compound	symmetry	system	theory	remark	ΔE_sub [eV]
15R-ZnS	-	As substitutional on S (As_S) (site 1 of 5), substitution level 1/15	r2SCAN+D3(BJ)	-	2.9
MgNi2Si2	I4/mmm	Ge substitutional on Si (Ge_Si), substitution level 1/10	LDA	doubtful: it includes the strain energy of another functional's geometry	0.4
cubic perovskite SrTiO3	-	Mg substitutional on Ti (Mg_Ti), substitution level 1/7	r2SCAN	-	6.2
La2Ni3Ga2	P21/m	Sn substitutional on Ga (Sn_Ga), substitution level 1/8	MS-PBEl	doubtful: it includes the strain energy of another functional's geometry	0.1